formula, case, method, remark, result
aqueous-phase scission of the silicon–oxygen bond in Si(OH)3-OSi(OH)3 (a molecular model for SiO2) by the HF2⁻ ion, "2 extra explicit H2O, [etchant] = 1 M, associative pathway", r2SCAN-D4/SMD//B3LYP-D4, this method missed its lab check, "ΔG‡(25 °C, largest rise from reactants or any earlier minimum) 46.9 kJ/mol; log₁₀(k_TST/s⁻¹) per bond (25 °C, [etchant] = 1 M) 4.6"
aqueous-phase scission of the silicon–oxygen bond in SiF3-OSi(OSiH3)3 (a molecular model for SiO2) by the OH⁻ ion, "3 additional explicit water molecules, 1 M etchant, associative pathway, not the lowest path found", LC-ωPBE-D3(BJ)/SMD//B3LYP-D4, "this method missed its lab check; rough, as a constrained structure stands in for a saddle; the vibrations don't confirm a saddle", "ΔG‡(25 °C, largest rise from reactants or any earlier minimum) 67.0 kJ/mol"
"Si(NH2)3-N(SiH3)2 + H2SO4 reaction in water (Si–N bond breaking, silicon nitride cluster model)", "1 M pre-complexed etchant, +3 explicit H2O, associative route, alternative to the lowest route found", ωB97M-V/SMD//B3LYP-D4, this method missed its lab check; ωB97M-V's Si-N barriers are far below those from measured etch rates, "ΔG‡(25 °C, largest rise from reactants or any earlier minimum) 83.3 kJ/mol"
cleavage of the Si–Ge bond by aqueous F⁻ in the Si(GeH3)F2-GeH3 cluster model of SiGe, "3 additional explicit water molecules, 1 M etchant, associative pathway, not the lowest path found", r2SCAN-D4/SMD//B3LYP-D4, "this method missed its lab check; rough, as a constrained structure stands in for a saddle; ωB97M-V's barriers for Ge and SiGe are far above those from measured etch rates", "ΔG‡(25 °C, largest rise from reactants or any earlier minimum) 41.9 kJ/mol"
aqueous-phase hydrolysis of the Sn-O linkage by H3O⁺ in the Sn(OH)2F-OSn(OH)3 cluster representing SnO2, "3 additional explicit water molecules, 1 M etchant, hydrolysis", LC-ωPBE-D3(BJ)/SMD//B3LYP-D4, "this method missed its lab check; the metal has fewer neighbors than in many solids, so may react far more easily than its film; the metal may hold too few waters; ωB97M-V's barriers on metals are below measured ones; forms with a further bridge, which can be much lower, were left out", "ΔG‡(25 °C, largest rise from reactants or any earlier minimum) 44.1 kJ/mol; log₁₀(k_TST/s⁻¹) per bond (25 °C, [etchant] = 1 M) 5.1"
H3O⁺-assisted Si–O bond cleavage by HF in the low-k organosilicate cluster model Si(CH3)(OH)2-OSi(OH)3 in aqueous solution, "1 M pre-complexed etchant, +3 explicit H2O, associative route, alternative to the lowest route found", LC-ωPBE-D3(BJ)/SMD//B3LYP-D4, this method missed its lab check, "ΔG‡(25 °C, largest rise from reactants or any earlier minimum) 68.6 kJ/mol"
"aqueous cleavage of the Si-O bond of Si(OH)-O at a corner of the cube Si8O12, whose other corners bear H (a cluster model of SiO2) by F⁻", "3 extra explicit H2O, [etchant] = 1 M, associative pathway", LC-ωPBE-D3(BJ)/SMD//B3LYP-D4, "this method missed its lab check; B3LYP-D4 and ωB97M-V disagree, so the saddle may be misplaced", "ΔG‡(25 °C, largest rise from reactants or any earlier minimum) 117.9 kJ/mol; log₁₀(k_TST/s⁻¹) per bond (25 °C, [etchant] = 1 M) -7.9"
"Si(NH2)(OH)2-NHSiH3 + H2O reaction in aqueous solution (Si–N cleavage, silicon nitride cluster model)", "3 additional explicit water molecules, pure water, associative mechanism", ωB97M-V/C-PCM//B3LYP-D4, this method missed its lab check; ωB97M-V's Si-N barriers are far below those from measured etch rates, "ΔG‡(25 °C, largest rise from reactants or any earlier minimum) 60.8 kJ/mol; per-bond log10 TST rate (rate in s⁻¹) in water alone at T = 25 °C 2.1"
"Si-N scission by HF with H3O⁺ (aqueous, H-rich nitride or polysilazane cluster model SiH(NH2)2-NHSiH3)", "3 more waters included explicitly, 1 mol dm⁻³ etchant with its components already associated, proceeds associatively", LC-ωPBE-D3(BJ)/SMD//B3LYP-D4, "this method missed its lab check; probably overstates the barrier, as another protonated group would leave first; ωB97M-V's Si-N barriers are far below those from measured etch rates", "ΔG‡(25 °C, largest rise from reactants or any earlier minimum) 26.1 kJ/mol; base-10 logarithm of the per-bond Eyring rate in s⁻¹ at 25 °C and a pre-associated etchant concentration of 1 mol L⁻¹ 8.2"
"Si–Si cleavage step in silicon wet etching by aqueous HO2⁻ (cluster model Si(OH)3-SiH3, no O–O cleavage)", "3 extra explicit H2O, [etchant] = 1 M, associative pathway", r2SCAN-D4/SMD//B3LYP-D4, this method missed its lab check, "ΔG‡(25 °C, largest rise from reactants or any earlier minimum) 53.7 kJ/mol; log₁₀(k_TST/s⁻¹) per bond (25 °C, [etchant] = 1 M) 3.4"
aqueous cleavage of the Sn-O bond of Sn(CH3)(OH)2-OSn(OH)2CH3 (a cluster model of a tin-oxo resist) by two HF, "with 3 extra explicit solvent waters and 1 molar etchant (already assembled), an alternative to the lowest-lying pathway found, new ligand first attaches to the metal center", ωB97M-V/SMD//B3LYP-D4, "this method missed its lab check; rough, as a constrained structure stands in for a saddle; the metal has fewer neighbors than in many solids, so may react far more easily than its film; the metal may hold too few waters; ωB97M-V's barriers on metals are below measured ones; forms with a further bridge, which can be much lower, were left out", "ΔG‡(25 °C, largest rise from reactants or any earlier minimum) 50.3 kJ/mol"
the aqueous oxidation of the Si-H bond of SiH2(GeH3)-H (a cluster model of SiGe) by peracetic acid, "3 further explicit waters, etchant at 1 mol/L, multistep oxidation", r2SCAN-D4/SMD//B3LYP-D4, this method missed its lab check, "ΔG‡(25 °C, largest rise from reactants or any earlier minimum) 85.2 kJ/mol; log₁₀(k_TST/s⁻¹) per bond (25 °C, [etchant] = 1 M) -2.1"
aqueous cleavage of the Si-O bond of Si(OH)2-O in the ring Si(OH)2O(Si(OH)2O)2 (a cluster model of strained SiO2) by H3PO4, "3 additional explicit water molecules, 1 M etchant, associative pathway, not the lowest path found", ωB97M-V/C-PCM//B3LYP-D4, this method missed its lab check, "ΔG‡(25 °C, largest rise from reactants or any earlier minimum) 77.1 kJ/mol"
the aqueous cleavage of the Ge-Ge bond of GeH(GeH3)F-GeH3 (a cluster model of germanium) by HF, "3 further explicit waters, etchant at 1 mol/L, an alternative to the lowest path found, direct path with no adduct", LC-ωPBE-D3(BJ)/SMD//B3LYP-D4, this method missed its lab check; ωB97M-V's barriers for Ge and SiGe are far above those from measured etch rates, "ΔG‡(25 °C, largest rise from reactants or any earlier minimum) 159.9 kJ/mol"
aqueous cleavage of the Si-O bond of SiF3-OPO(OH)2 (a cluster model of phosphosilicate glass) by F⁻, "3 extra explicit H2O, [etchant] = 1 M, associative pathway", ωB97M-V/C-PCM//B3LYP-D4, this method missed its lab check, "Gibbs free energy barrier at 25 °C (largest rise from the reactants or any preceding minimum, including off-path minima) 37.5 kJ/mol; log₁₀(k_TST/s⁻¹) per bond (25 °C, [etchant] = 1 M) 6.2"
the aqueous cleavage of the Si-O bond of Si(OH)3-OTi(OH)3 (a cluster model of a silicate of Ti) by H3PO4, "3 further explicit waters, etchant at 1 mol/L, associative path", LC-ωPBE-D3(BJ)/SMD//B3LYP-D4, "this method missed its lab check; a lower path may exist; the metal has fewer neighbors than in many solids, so may react far more easily than its film; the metal may hold too few waters; forms with a further bridge, which can be much lower, were left out", "ΔG‡(25 °C, largest rise from reactants or any earlier minimum) 72.3 kJ/mol; log₁₀(k_TST/s⁻¹) per bond (25 °C, [etchant] = 1 M) 0.1"
the aqueous cleavage of the Ge-H bond of Ge(GeH3)2(OH)-H (a cluster model of germanium) by water, "3 further explicit waters, in pure water, an alternative to the lowest path found, associative path", ωB97M-V/SMD//B3LYP-D4, this method missed its lab check; ωB97M-V's barriers for Ge and SiGe are far above those from measured etch rates, "ΔG‡(25 °C, largest rise from reactants or any earlier minimum) 165.8 kJ/mol"
In–P bond-breaking reaction of the InP model cluster In(OH)2(H2O)-PH2 with AcOH in water, "with 3 extra explicit water molecules and 1 M etchant, route where the new group first attaches to the metal", ωB97M-V/SMD//B3LYP-D4, "this method missed its lab check; the metal has fewer neighbors than in many solids, so may react far more easily than its film; the metal may hold too few waters; ωB97M-V's barriers on metals are below measured ones", "ΔG‡(25 °C, largest rise from reactants or any earlier minimum) 101.4 kJ/mol; log₁₀(k_TST/s⁻¹) per bond (25 °C, [etchant] = 1 M) -5.0"
the aqueous oxidation of the Si-Si bond of Si(OSiH3)2(SiH3)-SiH3 (a cluster model of silicon under its native oxide) by peracetic acid, "3 further explicit waters, etchant at 1 mol/L, multistep oxidation", r2SCAN-D4/SMD//B3LYP-D4, this method missed its lab check, "ΔG‡(25 °C, largest rise from reactants or any earlier minimum) 64.2 kJ/mol; log₁₀(k_TST/s⁻¹) per bond (25 °C, [etchant] = 1 M) 1.5"
aqueous cleavage of the Si-O bond of Si(OSi(OH)3)(OH)2-OSi(OH)3 (a cluster model of SiO2) by OH⁻, "3 extra explicit H2O, [etchant] = 1 M, associative pathway", PBE0-D3(BJ)/SMD//B3LYP-D4, this method missed its lab check, "ΔG‡(25 °C, largest rise from reactants or any earlier minimum) 62.3 kJ/mol; log₁₀(k_TST/s⁻¹) per bond (25 °C, [etchant] = 1 M) 1.9"
Si–N scission of a water-solvated silicon nitride cluster (Si(NH2)3-NHSiH3) by HF in combination with the H3O⁺ cation, "3 more waters included explicitly, 1 mol dm⁻³ etchant with its components already associated, proceeds associatively", PBE0-D3(BJ)/SMD//B3LYP-D4, "this method missed its lab check; probably overstates the barrier, as another protonated group would leave first; another path, with a much lower barrier, may be taken instead; ωB97M-V's Si-N barriers are far below those from measured etch rates", "ΔG‡(25 °C, largest rise from reactants or any earlier minimum) 55.8 kJ/mol; base-10 logarithm of the per-bond Eyring rate in s⁻¹ at 25 °C and a pre-associated etchant concentration of 1 mol L⁻¹ 3.0"
aqueous cleavage of the Si-H bond of Si(OSiH3)3-H (a cluster model of silicon's native oxide) by acid hydrolysis with H3O⁺, "3 extra explicit H2O, [etchant] = 1 M, associative pathway", PBE0-D3(BJ)/SMD//B3LYP-D4, "this method missed its lab check; probably too high, as the hydronium must stay beside the bond", "ΔG‡(25 °C, largest rise from reactants or any earlier minimum) 132.0 kJ/mol; log₁₀(k_TST/s⁻¹) per bond (25 °C, [etchant] = 1 M) -10.3"
cleavage of the Ge–Cl bond in Ge(OH)3-Cl by aqueous HF, "3 extra explicit H2O, [etchant] = 1 M, associative pathway", DLPNO-CCSD(T)/CBS//B3LYP-D4 plus ωB97M-V/SMD solvation, this method missed its lab check, "ΔG‡(25 °C, largest rise from reactants or any earlier minimum) 45.8 kJ/mol; log₁₀(k_TST/s⁻¹) per bond (25 °C, [etchant] = 1 M) 4.8"
"SiH(OH)2-NHSiH3 + HF reaction in water (Si–N bond breaking, silicon nitride cluster model)", "3 extra explicit H2O, [etchant] = 1 M, associative pathway", LC-ωPBE-D3(BJ)/SMD//B3LYP-D4, this method missed its lab check; ωB97M-V's Si-N barriers are far below those from measured etch rates, "ΔG‡(25 °C, largest rise from reactants or any earlier minimum) 50.1 kJ/mol; log₁₀(k_TST/s⁻¹) per bond (25 °C, [etchant] = 1 M) 4.0"
the aqueous cleavage of the Ge-Si bond of Ge(SiH3)(OH)2-SiH3 (a cluster model of SiGe) by water (helped by ethylenediamine), "3 further explicit waters, etchant at 1 mol/L, associative path", ωB97M-V/SMD//B3LYP-D4, this method missed its lab check; ωB97M-V's barriers for Ge and SiGe are far above those from measured etch rates, "ΔG‡(25 °C, largest rise from reactants or any earlier minimum) 93.7 kJ/mol; log₁₀(k_TST/s⁻¹) per bond (25 °C, [etchant] = 1 M) -3.6; log_10 of the second-order transition-state theory rate constant per bond in M⁻¹ s⁻¹ (25 °C, dilute limit) -3.6"
Si–N scission of a water-solvated silicon nitride cluster (Si(NHSiH3)2(OH)-NHSiH3) by HF in combination with the H3O⁺ cation, "1 M pre-complexed etchant, +3 explicit H2O, associative route, alternative to the lowest route found", r2SCAN-D4/SMD//B3LYP-D4, this method missed its lab check; ωB97M-V's Si-N barriers are far below those from measured etch rates, "ΔG‡(25 °C, largest rise from reactants or any earlier minimum) 35.1 kJ/mol"
H3PO4-induced Si–C bond rupture in Si(OH)3-CH2SiH3 (a molecular model of SiC or SiCO) in aqueous media, "3 extra explicit H2O, [etchant] = 1 M, dissociative mechanism", LC-ωPBE-D3(BJ)/SMD//B3LYP-D4, this method missed its lab check, "ΔG‡(25 °C, largest rise from reactants or any earlier minimum) 148.3 kJ/mol; log₁₀(k_TST/s⁻¹) per bond (25 °C, [etchant] = 1 M) -13.2"
aqueous cleavage of the Ge-O bond of GeH2(GeH3)-OH (a cluster model of germanium) by HF with H3O⁺, "3 more waters included explicitly, 1 mol dm⁻³ etchant with its components already associated, proceeds associatively", PBE0-D3(BJ)/SMD//B3LYP-D4, "this method missed its lab check; rough, as its top isn't a saddle", "ΔG‡(25 °C, largest rise from reactants or any earlier minimum) 16.8 kJ/mol; base-10 logarithm of the per-bond Eyring rate in s⁻¹ at 25 °C and a pre-associated etchant concentration of 1 mol L⁻¹ 9.9"
wet chemical oxidation of the Ge-Si bond in SiGe (cluster model GeH2(SiH3)-SiH3) by HO2⁻ in water, "no further explicit waters, etchant at 1 mol/L, an alternative to the lowest path found, multistep oxidation", ωB97M-V/SMD//B3LYP-D4, "this method missed its lab check; rough, as a constrained structure stands in for a saddle; with so few waters the separated reactants lie too high, so the etchant seems too reactive; ωB97M-V's barriers for Ge and SiGe are far above those from measured etch rates", "ΔG‡(25 °C, largest rise from reactants or any earlier minimum) 35.3 kJ/mol"
aqueous-phase scission of the germanium–silicon bond in GeH(OH)2-SiH3 (a molecular model for SiGe) by the HF2⁻ ion, "direct mechanism with no adduct intermediate, 3 additional explicit waters, etchant concentration 1 mol/L", ωB97M-V/SMD//B3LYP-D4, this method missed its lab check; ωB97M-V's barriers for Ge and SiGe are far above those from measured etch rates, "ΔG‡(25 °C, largest rise from reactants or any earlier minimum) 141.5 kJ/mol; log₁₀(k_TST/s⁻¹) per bond (25 °C, [etchant] = 1 M) -12.0; log_10 of the second-order transition-state theory rate constant per bond in M⁻¹ s⁻¹ (25 °C, dilute limit) -12.0"
rupture of the Ga–O linkage of Ga(OH)2(H2O)–OSi(OH)3 (a molecular model of gallium silicate) on reaction with HCl in water, "3 additional explicit water molecules, 1 M preassociated etchant, incoming ligand binds to the metal first", LC-ωPBE-D3(BJ)/SMD//B3LYP-D4, "this method missed its lab check; the metal has fewer neighbors than in many solids, so may react far more easily than its film; the metal may hold too few waters; ωB97M-V's barriers on metals are below measured ones; forms with a further bridge, which can be much lower, were left out", "ΔG‡(25 °C, largest rise from reactants or any earlier minimum) 31.4 kJ/mol; base-10 logarithm of the per-bond Eyring rate in s⁻¹ at 25 °C and a pre-associated etchant concentration of 1 mol L⁻¹ 7.3"
the aqueous cleavage of the Si-O bond of SiH2(OH)-OSiH3 (a cluster model of hydrogen silsesquioxane) by HF, "3 further explicit waters, etchant at 1 mol/L, associative path", ωB97M-V/SMD//B3LYP-D4, this method missed its lab check, "ΔG‡(25 °C, largest rise from reactants or any earlier minimum) 47.2 kJ/mol; log₁₀(k_TST/s⁻¹) per bond (25 °C, [etchant] = 1 M) 4.5; log_10 of the second-order transition-state theory rate constant per bond in M⁻¹ s⁻¹ (25 °C, dilute limit) 4.5"